DFT results

With PET-OMat-S (machine-learned potential), we obtain for As3Co4PS3Se (space group R3, No. 146) a volume of 14.5 Å³/atom.

With HSE06, we obtain for AlAuSe2 (space group P2/c, No. 13) a density of 7.191 g/cm³, a mean distance to the nearest neighbour of 2.461 Å, a lattice constant a of 7.259 Å, a lattice constant b of 3.789 Å, a lattice constant c of 6.450 Å and a β of the conventional cell of 96.26 °.

With HSE06, we obtain for Ti3TaGa2N2 (space group P3m1) an energy of formation of -1.17 eV/atom.

Calculations on Zr2PtS6 (space group P-3m1) (+1% uniaxial strain along [1-100]) with rVV10 yield a volume of 21.9 Å³/atom.

Calculations on PbN3Cl (space group P21/m) (+0.8% uniaxial strain along [001]) with r2SCAN yield a lowest optical phonon at the zone centre (negative if imaginary) of 27.53 cm⁻¹, a mean electronic relative permittivity of 4.853 and a long-wavelength refractive index (mean over directions) of 2.203.

With HSE06, we obtain for Sr2AgMg (space group Amm2) (remark: doubtful: it relaxed to a cell whose proportions differ from the given one's by over 8%) a volume of 36.3 Å³/atom.

With PBEsol, we obtain for BiIrTi6 (space group Pm-3, No. 200) (ε_biax = +1.5% in the (001) plane, all other strains zero) a density of states within about 0.2 eV of the Fermi level of 1.129 states/eV per atom, an energy relative to the unstrained cell of 7.607 meV/atom and a mean in-plane stress, positive in tension of 4.684 GPa.

With r2SCAN, we obtain for NaTe (space group P63/mmc) an energy of formation of -0.85 eV/atom. Measurements on NaTe (phase not stated) find a formation enthalpy of -41.4 kcal/mol (298 K).

With AK13, we obtain for ordered ZnS0.4Se0.2Te0.4 (space group R3m, No. 160) a mean electron mass of 0.25 m_e.

With vdW-DF2, we obtain for lithium iodide (LiI) (space group P-3m1, No. 164) (uniaxial strain ∥ [1-100]: +1%, transverse dimensions constant) a lowest optical phonon at the zone centre (negative if imaginary) of 45.46 cm⁻¹.

Calculations on Cd2Te7Zn5 (space group R3m, No. 160) with LDA (remark: doubtful: it includes the strain energy of another functional's geometry) yield an energy of formation of -0.35 eV/atom.

With HSE06, we obtain for AuSc4Zn3 (space group P4/mmm, No. 123) a volume of 18.9 Å³/atom.

With optB88-vdW, we obtain for MgNi2O3 (space group C2/m, No. 12) a largest spin moment on one atom of 1.343 μB.

With PBEsol, we obtain for InNi6Ti (space group P4/mmm, No. 123) a volume of 11.9 Å³/atom.

Calculations on Au2Si2Y (space group I4/mmm, No. 139) (sheared by +4.5% between the [110] and [001] axes) with HSE06 yield a lowest optical phonon at the zone centre (negative if imaginary) of 49.25 cm⁻¹.

Calculations on In2S2Se2Zn (space group P1, No. 1) (at 8 GPa) with HSE06 yield a lattice constant a of 5.341 Å, a lattice constant b of 5.379 Å, a lattice constant c of 6.615 Å, a density of 5.514 g/cm³, a mean distance to the nearest neighbour of 2.365 Å and a shortest distance from Se to its first shell of neighbours of 2.404 Å.

With r2SCAN, we obtain for ordered PbSe1.25S0.75 (space group Cm, No. 8) a mean distance from S to its 3 nearest neighbours of 2.703 Å and a mean distance from Se to its 3 nearest neighbours of 2.819 Å.

Calculations on silicon carbide (SiC) (space group P3m1, No. 156) (under uniaxial strain of +1.5% in the [11-20] direction) with PBEsol yield an energy relative to the unstrained cell of 3.275 meV/atom and a uniaxial stress, positive in tension of 6.702 GPa.

Calculations on PtS2SeSnTe (space group C2/m, No. 12) (under uniaxial strain of -1.2% in the [010] direction) with N12-SX yield a calculated band gap of 1.27 eV.

With r2SCANh, we obtain for Cs4PbSb4Sn3 (space group P3m1, No. 156) ((10-10) in-plane biaxial strain of -1.6%) a calculated band gap of 0.55 eV.

With vdW-DF2, we obtain for SnB2O3F2 (space group P31m) a calculated smallest direct gap of 4.744 eV.

Calculations on Cu2Se2SiTe2Zn (space group Fmm2, No. 42) (under uniaxial strain of -2% in the [001] direction) with r2SCAN yield a longest distance from Cu to its first shell of neighbours of 2.537 Å and a mean transverse strain of 0.759 %.

Calculations on full-Heusler LuPd2Sn (sheared by +1.5% between the [001] and [110] axes) with MACE-MPA-0 (machine-learned potential) yield an energy relative to the unstrained cell of 0.648 meV/atom and a shear stress of 0.740 GPa.

With GW (G0W0@r2SCAN), we obtain for BeHg2Zn2Se5 (space group I-4m2) a calculated band gap of 1.27 eV.